Simulation summary

| compound | symmetry | system | functional | result |
|---|---|---|---|---|
| Al3CuLa3Si2 | P31m, trigonal | point defect Ga_Si, 1 in 6 | PBEsol | N(E) within ~0.4 eV of EF 0.504 states/eV per atom |
| Sn3La4Sr2O2 | I4/mmm, tetragonal | neutral point defect Sr_La, 33-atom cell, from the pure elements | r²SCAN | formation enthalpy 0.57 eV |